Calculations on Re4Se5Te3 (space group P3m1, #156) with PBE+D3(BJ) yield a density of 10.10 g/cm³, a mean distance to the nearest neighbour of 2.584 Å, a lattice constant a of 3.340 Å, a lattice constant c of 25.92 Å and a mean distance from the Re site to its 6 nearest neighbours of 2.595 Å. With PBE, we obtain for Ce2CoO4 (space group I4/mmm, #139) a density of 7.494 g/cm³, a mean distance to the nearest neighbour of 2.094 Å, a lattice constant a of 3.818 Å, a lattice constant c of 12.26 Å and a mean distance from the Ce site to its 9 nearest neighbours of 2.600 Å. With PBEsol, we obtain for Zr3GeO8 (space group C2/m) a density of 5.544 g/cm³, a mean distance to the nearest neighbour of 1.981 Å, a lattice constant a of 9.404 Å, a lattice constant b of 6.340 Å, a lattice constant c of 4.765 Å and a β of the conventional cell of 90.17 °. With PBEsol, we obtain for Mg8S5Se3 (space group P3m1, #156) a density of 2.577 g/cm³, a mean distance to the nearest neighbour of 2.466 Å, a lattice constant a of 4.075 Å, a lattice constant c of 26.51 Å and a mean distance from the Mg site to its 4 nearest neighbours of 2.493 Å. Calculations on sodium silicide (space group Fm-3m, #225) with PBEsol yield a density of 1.750 g/cm³, a mean distance to the nearest neighbour of 2.893 Å, a lattice constant a of 5.787 Å and a shortest distance from Na to another atom of 2.893 Å. Calculations on SbNb2AsO10 (space group Pm) with r2SCAN yield a density of 4.965 g/cm³, a mean distance to the nearest neighbour of 1.864 Å, a lattice constant a of 3.855 Å, a lattice constant b of 3.729 Å, a lattice constant c of 12.63 Å and a β of the conventional cell of 92.05 °. Calculations on SbPbBiO6 (space group P312, #149) with PBE yield a density of 7.364 g/cm³, a mean distance to the nearest neighbour of 2.101 Å, a lattice constant a of 5.521 Å, a lattice constant c of 5.415 Å and a mean distance from the Bi site to its 6 nearest neighbours of 2.137 Å. With PBEsol, we obtain for MgZnSSe (space group P3m1, #156) a density of 3.703 g/cm³, a mean distance to the nearest neighbour of 2.412 Å, a lattice constant a of 3.995 Å, a lattice constant c of 13.02 Å and a mean distance from the Mg site to its 4 nearest neighbours of 2.458 Å. With r2SCAN, we obtain for zinc-blende GaP (space group F-43m) a density of 4.131 g/cm³, a mean distance to the nearest neighbour of 2.360 Å, a lattice constant a of 5.450 Å and a mean distance from the Ga site to its 4 nearest neighbours of 2.360 Å. When GaP (F-43m) is measured, the density is 4.13 g/cm³ (zincblende, 300 K) and a = 5.45 Å (zincblende, 300 K). With PBE, we obtain for KYSTe (space group R3m, #160) a density of 3.881 g/cm³, a mean distance to the nearest neighbour of 2.996 Å, a lattice constant a of 4.252 Å, a lattice constant c of 23.59 Å and a mean distance from the Y site to its 6 nearest neighbours of 2.942 Å. With r2SCAN, we obtain for Hg5S4Se (space group Cm, #8) a density of 7.489 g/cm³, a mean distance to the nearest neighbour of 2.578 Å, a lattice constant a of 14.05 Å, a lattice constant b of 4.235 Å, a lattice constant c of 10.37 Å and a β of the conventional cell of 119.6 °. Calculations on ZnSc2O4 spinel (biaxially strained by -2% in the (001) plane) with PBEsol yield a density of 4.526 g/cm³, a mean distance to the nearest neighbour of 2.021 Å, a shortest distance from Sc to its first shell of neighbours of 2.080 Å, a longest distance from Sc to its first shell of neighbours of 2.106 Å and a strain normal to the (001) plane of 2.005 %.